DFT results

1. Ru(cymene) adsorbed on Ru(10-15), cymene: p-cymene: rev-vdW-DF2 net Bader charge on the adsorbate -0.19 e, work function change on adsorption (one adsorbate per 1.69 nm²) -0.91 eV, highest harmonic wavenumber of the adsorbate 3072 cm-1